{"compound": "hafnon (hafnium(IV) silicate)", "system": "F_{O}–Ti_{Hf}, charge +1, atom: Hf with 7 O at 2.04 to 2.33 Å and 1 F at 2.22 Å, 2.2 Å from the defect", "method": "r²SCAN ΔSCF", "remark": "such values missed their lab check, which had only other elements; the frozen core may make Hf's shifts 10 to 20% too large", "Hf 4f binding energy shift with respect to the pristine bulk [eV]": 0.54, "initial-state Hf 4f binding-energy shift with respect to the pristine crystal [eV]": 0.55, "core-hole screening component of the hafnium 4f XPS chemical shift vs. the defect-free crystal [eV]": -0.01}
{"compound": "HfO2/SiO2 on Si0.5Ge0.5(001) strained to Si", "system": "Hf atom (bonded to 8 O at 2.08 to 2.46 Å; 2.1 Å into the amorphous HfO2 from the SiO2/HfO2 interface nearest the channel's upper face) in a stack", "method": "HSE06 ΔSCF", "remark": "atoms' shifts narrowly missed their lab check; one small model of the interface; the alloy is an ordered stand-in; a final state kept from drawing electrons into an empty level; the frozen core made Hf's shifts 21% too large in test molecules", "EB − ⟨EB⟩ for Hf 4f (average taken inside the amorphous HfO2) [eV]": 0.35}
{"compound": "a-HfO2 on monolayer WS2", "system": "Hf atom (bonded to 6 O at 2.02 to 2.46 Å; 2.1 Å from the defect's centre; 2.0 Å into the amorphous HfO2 from the interface) at an O dangling bond (backed by one Hf) (charge -1; 2.0 Å into the amorphous HfO2 from the interface) in a stack", "method": "HSE06 ΔSCF on HSE06+D3(BJ) geometries", "remark": "atoms' shifts narrowly missed their lab check; one small model of the interface; the frozen core made Hf's shifts 21% too large in test molecules", "Hf 4f XPS peak shift toward higher binding energy from the average position inside the amorphous HfO2 before the defect is introduced [eV]": -0.41}
{"compound": "baddeleyite-type hafnium dioxide", "system": "S_{O}–Ti_{Hf}, charge 0, on the O site with 4 Hf at 2.14 to 2.25 Å, atom: Hf with 6 O at 2.02 to 2.26 Å and 1 S at 2.48 Å, 2.5 Å from the defect", "method": "r²SCAN ΔSCF", "remark": "such values missed their lab check, which had only other elements; the frozen core may make Hf's shifts 10 to 20% too large", "Hf 4f binding energy shift with respect to the pristine bulk [eV]": -0.38, "initial-state Hf 4f binding-energy shift with respect to the pristine crystal [eV]": -0.25, "core-hole screening component of the hafnium 4f XPS chemical shift vs. the defect-free crystal [eV]": -0.13}
{"compound": "a-HfO2 on monolayer WSe2", "system": "Hf atom (bonded to 6 O at 1.97 to 2.29 Å; 3.3 Å from the defect's centre; 3.2 Å into the amorphous HfO2 from the interface) at an O vacancy with added F (charge +1; 0.5 Å into the amorphous HfO2 from the interface) in a stack", "method": "HSE06 ΔSCF on HSE06+D3(BJ) geometries", "remark": "atoms' shifts narrowly missed their lab check; one small model of the interface; includes a wider rearrangement of the stack; atoms move off their sites; the frozen core made Hf's shifts 21% too large in test molecules", "ΔEB(Hf 4f) relative to the same atom in the defect-free system [eV]": 0.05}
{"compound": "(0001) GaN capped with HfO2", "system": "Hf atom (bonded to 4 O at 2.04 to 2.15 Å and 2 N at 2.37 to 2.41 Å; 3.1 Å from the defect's centre; 0.9 Å into the amorphous HfO2 from the interface at the N face (000-1) of GaN) at an N dangling bond (backed by three Ga) (charge 0; spin moment 1 μB; 1.2 Å into the GaN from the interface at the N face (000-1) of GaN) in a stack", "method": "r²SCAN ΔSCF on HSE06 geometries", "remark": "atoms' shifts narrowly missed their lab check; one small model of the interface; the mean of any spin-split line; the frozen core made Hf's shifts 21% too large in test molecules", "Hf 4f XPS peak shift toward higher binding energy from the average position inside the amorphous HfO2 before the defect is introduced [eV]": 0.13}
{"compound": "TaN(001)/amorphous HfO2/TaN(001) with an excess of 4.8 O atoms nm⁻²", "system": "Hf atom (bonded to 6 O at 1.98 to 2.28 Å; bonded to the added O; 3.0 Å into the amorphous HfO2 from the electrode's outer plane) at interstitial O (1.9 Å into the amorphous HfO2 from the electrode's outer plane) in a stack", "method": "r²SCAN ΔSCF", "remark": "atoms' shifts narrowly missed their lab check; one small model of the interface; the stack has a lower, rebuilt form; includes a wider rearrangement of the stack; without the defect, a final state screened by an electron from the metal, up to 1 eV under the poorly screened one; a final state screened by an electron from the metal, up to 1 eV under the poorly screened one; the frozen core made Hf's shifts 21% too large in test molecules", "ΔEB(Hf 4f) relative to the same atom in the defect-free system [eV]": -0.09}
{"compound": "α-quartz germanium oxide", "space_group": "P3_121", "system": "Hf_{Ge}–H_{i}, charge +1, atom: Hf with 4 O at 1.91 to 2.08 Å, part of the defect", "method": "PBEsol ΔSCF on r²SCAN geometries", "remark": "such values missed their lab check, which had only other elements; the frozen core may make Hf's shifts 10 to 20% too large", "Hf 4f core-level binding energy shift relative to substitutional Hf on the Ge site in charge state 0 [eV]": 1.24}
{"compound": "HfO2/SiO2/(110) Si heterostructure", "system": "Hf atom (bonded to 6 O at 1.96 to 2.16 Å; 5.5 Å from the defect's centre; 1.4 Å into the amorphous HfO2 from the SiO2/HfO2 interface nearest the channel's lower face) at interstitial H (charge +1; 1.5 Å into the amorphous SiO2 from the Si/SiO2 interface at the channel's lower face) in a stack", "method": "HSE06 ΔSCF", "remark": "atoms' shifts narrowly missed their lab check; one small model of the interface; without the defect, a final state kept from drawing electrons into an empty level; a final state kept from drawing electrons into an empty level; the frozen core made Hf's shifts 21% too large in test molecules", "ΔEB(Hf 4f) relative to the same atom in the defect-free system [eV]": 0.13}
{"compound": "monoclinic zirconium oxide", "system": "Hf_{Zr}–F_{i}, charge -1, atom: Hf with 7 O at 2.05 to 2.26 Å, part of the defect", "method": "r²SCAN ΔSCF", "remark": "such values missed their lab check, which had only other elements; the frozen core may make Hf's shifts 10 to 20% too large", "Hf 4f core-level binding energy shift relative to substitutional Hf on the Zr site in charge state 0 [eV]": -0.18, "initial-state component of the Hf 4f XPS chemical shift, referenced to hafnium substituting for zirconium in the 0 charge state [eV]": -0.17, "final-state relaxation contribution to the Hf 4f BE shift (reference: Hf on the Zr sublattice at charge 0) [eV]": -0.01}